Compound	Space group	Method	V/N [A^3/atom]
NiCoMnMo4B7N7Se2S6Cl6	P3	r2SCAN+rVV10	16.4
Mg₂Al₂O₅	Amm2, no. 38	r2SCAN	9.4
Cu₃GaO₆	Ibca, no. 73	r2SCAN+U	9.9
CdBeO₂	Pna2₁, no. 33	r2SCAN	10.5
V₂MoO₄	Imma, no. 74	r2SCAN+U	11.5
Pd₃InAs₃	Pm, no. 6	r2SCAN+rVV10	18.1
La₃CuSiS₇	P6₃, no. 173	rev-vdW-DF2	22.2
Mg₂PdO₄	Imma, no. 74	r2SCAN	10.9
CuAuCrO₅	P1̄, no. 2	r2SCAN+U	13.3
BiSnF₅	P2₁/c, no. 14	r2SCAN+rVV10	14.9
AuGeNbO₅	P1̄, no. 2	r2SCAN	14.6
Cs₂BiCu₃F₁₁	Cm, no. 8	HSE06	17.9